With optB88-vdW, we obtain for Cd<sub>In</sub> in InGa<sub>3</sub>S<sub>4</sub> in #156 (site fraction 1/4) (remark: doubtful: it includes the strain energy of another functional's geometry) a substitution energy E<sub>sub</sub> of 1.0 eV.
Calculations on Si<sub>As</sub> in TaNbAsP in #44 (site fraction 1/9) with PBEsol yield a substitution energy E<sub>sub</sub> of 0.8 eV.
With PBEsol, we obtain for Al substituting for Sn in SnSi3 in P-4m2 (1 in 8) a substitution energy E<sub>sub</sub> of 0.2 eV.
With LDA, we obtain for Bi<sub>Ge</sub> in GeSi<sub>7</sub> in #156 (site fraction 1/4) (remark: doubtful: it includes the strain energy of another functional's geometry) a substitution energy E<sub>sub</sub> of 1.5 eV.
Calculations on W substituting for Nb in Hf2Ti2NbN5 in R3m (1 in 4) with PET-OMat-S (machine-learned potential) yield a substitution energy E<sub>sub</sub> of 2.0 eV.
With PBE+D3(BJ), we obtain for Ag<sub>Sn</sub> (site 2 of 2) in Cu<sub>2</sub>Cd<sub>3</sub>Sn<sub>3</sub>O<sub>8</sub> in #5 (site fraction 1/6) (remark: doubtful: it includes the strain energy of another functional's geometry) a substitution energy E<sub>sub</sub> of 1.4 eV.
Calculations on Ge substituting for P in a sheet of P (1 in 32) with PBEsol yield a substitution energy E<sub>sub</sub> of 1.2 eV.
With PET-MAD-S 1.6 (machine-learned potential), we obtain for Bi<sub>Se</sub> in GeSb<sub>2</sub>Se<sub>2</sub>Te<sub>2</sub> in #166 (site fraction 1/8) (remark: doubtful: it relaxed to a cell whose proportions differ from the given one's by over 8%) a substitution energy E<sub>sub</sub> of 0.2 eV.
With SevenNet-0 (machine-learned potential), we obtain for Mg<sub>Cd</sub> (site 3 of 4) in Cd<sub>6</sub>SSe<sub>5</sub> in #146 (site fraction 1/12) a substitution energy E<sub>sub</sub> of -1.2 eV.
Calculations on Zn<sub>Mg</sub> in spinel MgRh<sub>2</sub>O<sub>4</sub> (site fraction 1/4) with PBE (remark: doubtful: it includes the strain energy of another functional's geometry) yield a substitution energy E<sub>sub</sub> of 2.3 eV.
Calculations on W at the vanadium position (W(V)) in CoVTe4 in P-6m2, No. 187 (1 out of 4) with LDA (remark: doubtful: it includes the strain energy of another functional's geometry) yield a substitution energy E<sub>sub</sub> of 1.0 eV.
Calculations on Ca<sub>Y</sub> in EuY<sub>2</sub>Se<sub>4</sub> in #122 (site fraction 1/8) with PET-OMat-S (machine-learned potential) yield a substitution energy E<sub>sub</sub> of 0.0 eV.